Simulation summary

An As–H defect pair (As_Te–H_i) in CdTe (charge 0, atom: Cd with 1 As at 2.62 Å and 3 Te at 2.86 to 2.87 Å, 2.6 Å from the defect) was studied in HSE06 ΔSCF on r2SCAN geometries (remark: such values missed their lab check, which had only other elements), where its core-level Cd 3d binding-energy shift (relative to the perfect crystal) equals -0.19 eV.